Simulation summary

We ran r2SCAN+SOC on Ge substituting for Al (site 1 of 3) in InAl5 (P4/mmm) (1 in 20) and found that its energy of substitution is 0.51 eV.

We ran r2SCAN+rVV10 on the (001) surface of MgV5Ru6 (Immm) (18.9 Å film) and found that its WF is 4.94 eV.

We ran r2SCAN on the (11-20) rhombohedral InAu3Sc4 surface (#166) (12.0 Å film) and found that its ⟨dNN⟩ is 2.829 Å, its height difference between the highest and lowest nuclei in the film is 10.55 Å and its shortest interatomic distance d_min is 2.711 Å.

We ran PET-OMat-S (machine-learned potential) on the (100) tetragonal PdLaGeP surface (#129) (10.4 Å film) and found that its E_surf is 1.06 J/m2.

When a neutral Ga-on-Sc antisite in Sc2CoNiGa10 (P4/mmm) (28-atom cell) is calculated with r2SCAN, the DOS within ~0.4 eV of EF is 0.320 states/eV per atom.

We ran HSE06 on a neutral O interstitial in Rb2Zn2OS2 (C2/m) (28-atom cell, from the pure elements) and found that its E_form is -0.50 eV.

We ran GAM on the (001) tetragonal AgHf surface (#129) (13.1 Å film) and found that its WF is 3.79 eV.

When Hg_Cs (q = 0) in tetragonal HgPdCs2Br6 (#139) (40-atom cell) is calculated with r2SCAN, the mean radial shift ⟨Δr⟩ of the defect's first neighbours (negative if inward) is -0.121 Å and the largest displacement magnitude among host-lattice atoms is 0.310 Å.

We ran HSE06 on Va_Zr (q = 0) in trigonal Cu3Co2Zr3 (#157) (24-atom cell, from the pure elements) (remark: doubtful: it includes the strain energy of another functional's geometry) and found that its E_form is 3.51 eV.

We ran r2SCAN+rVV10 on a neutral Mn-on-Nb antisite (next to 12 Mn, 3 Nb and 1 W) in Nb3WMn8 (P3m1) (36-atom cell, from the pure elements) (remark: doubtful) and found that its E_form is -2.49 eV.

When tetragonal SnCu2Sc2 (#127) is calculated with PBEsol, the E_f is -0.49 eV/atom.

We ran HSE06 on the (10-11) rhombohedral Ag3Au2 surface (#166) (9.9 Å film) and found that its calculated band-gap energy is 0.00 eV.